{"compound": "Bi2Te2S", "space_group": "R-3m", "method": "r²SCAN+D3", "exfoliation energy normalised by in-plane area [meV/Å^2]": 19.2}
{"compound": "V2Mo2O11", "space_group": "R-3m", "method": "r²SCAN+rVV10", "exfoliation energy normalised by in-plane area [meV/Å^2]": 38.0}
{"compound": "HfSeS", "space_group": "P3m1", "method": "r²SCAN+D4", "exfoliation energy normalised by in-plane area [meV/Å^2]": 13.5, "single-layer E_vac − E_VBM (E_vac − EF for a metal) [eV]": 6.126, "areal magnetization of an isolated monolayer [μB per nm²]": 0, "theoretical minimum vertical gap of the isolated monolayer minus its band gap [eV]": 0.77, "theoretical band gap shift of the free-standing single layer relative to the bulk [eV]": 0.13}
{"compound": "ThGeTe4", "space_group": "Cmc21", "method": "r²SCAN+rVV10", "exfoliation energy normalised by in-plane area [meV/Å^2]": 22.3, "E_exf (no vdW term) [meV/Å^2]": 6.55}
{"compound": "MnPt2Se6", "space_group": "C2/m", "method": "r²SCAN+rVV10", "exfoliation energy normalised by in-plane area [meV/Å^2]": 20.8}
{"compound": "Sb2TeSe2", "space_group": "R3m", "method": "r²SCAN+D4", "exfoliation energy normalised by in-plane area [meV/Å^2]": 17.4, "single-layer E_vac − E_VBM (E_vac − EF for a metal) [eV]": 5.351, "areal magnetization of an isolated monolayer [μB per nm²]": 0, "theoretical minimum vertical gap of the isolated monolayer minus its band gap [eV]": 0.17, "theoretical band gap shift of the free-standing single layer relative to the bulk [eV]": 0.34}
{"compound": "4H(b)-tantalum diselenide", "method": "r²SCAN+rVV10", "exfoliation energy normalised by in-plane area [meV/Å^2]": 24.45}
{"compound": "Mn2Ga2Se5", "space_group": "P-3m1", "method": "r²SCAN+rVV10", "exfoliation energy normalised by in-plane area [meV/Å^2]": 16.34}
{"compound": "InTe2", "space_group": "C2/m", "method": "r²SCAN+rVV10", "exfoliation energy normalised by in-plane area [meV/Å^2]": 19.0, "E_exf (no vdW term) [meV/Å^2]": 4.37}
{"compound": "SiS", "space_group": "Cmcm", "method": "r²SCAN+D4", "exfoliation energy normalised by in-plane area [meV/Å^2]": 33.0, "single-layer E_vac − E_VBM (E_vac − EF for a metal) [eV]": 4.414, "areal magnetization of an isolated monolayer [μB per nm²]": 0, "theoretical minimum vertical gap of the isolated monolayer minus its band gap [eV]": 0.00, "theoretical band gap shift of the free-standing single layer relative to the bulk [eV]": 0.98}
{"compound": "TaNi2Te3", "space_group": "P21/m", "method": "r²SCAN+rVV10", "exfoliation energy normalised by in-plane area [meV/Å^2]": 22.3, "E_exf (no vdW term) [meV/Å^2]": 5.7}
{"compound": "InGeSe3", "space_group": "R-3", "method": "vdW-DF3-opt2", "exfoliation energy normalised by in-plane area [meV/Å^2]": 18.7}
{"compound": "FeNbTe3", "space_group": "P21/m", "method": "r²SCAN+rVV10", "exfoliation energy normalised by in-plane area [meV/Å^2]": 20.97}
{"compound": "Mn2NbS6", "space_group": "C2/m", "method": "r²SCAN+rVV10", "exfoliation energy normalised by in-plane area [meV/Å^2]": 21.5, "E_exf (no vdW term) [meV/Å^2]": 3.81}
{"compound": "Ta5Se2", "space_group": "I4/mmm", "method": "optB86b-vdW", "exfoliation energy normalised by in-plane area [meV/Å^2]": 33.7}
{"compound": "AgHg2F3", "space_group": "C2/m", "method": "r²SCAN+D4", "exfoliation energy normalised by in-plane area [meV/Å^2]": 35.5}